r2SCAN predicts that Sn on the Ta site in TaN (P-62m) (lowest-energy inequivalent site, rich limits bounded by the elemental phases or spontaneous vacancy formation, competing compounds not considered) (remark: not checked against measurements; may not be converged with the cell's size) has a solution energy (Ta-rich, Sn from bulk Sn) of 4.21 eV and a solution energy (N-rich, Sn from bulk Sn) of 1.51 eV.
PBEsol on r²SCAN geometries gives Sc on the Si site in Ni3Si (Pm-3m) (remark: not checked against measurements) a solution energy (against bulk Sc and bulk Si) of 0.83 eV.
PBEsol on r²SCAN geometries predicts that Si on the Al site in OsAl (Pm-3m) (remark: not checked against measurements) has a solution energy (against bulk Si and bulk Al) of -0.48 eV.
optB86b-vdW on r²SCAN geometries gives In on the Ti site in TiSi2 (Cmcm) (remark: not checked against measurements) a solution energy (against bulk In and bulk Ti) of 5.64 eV.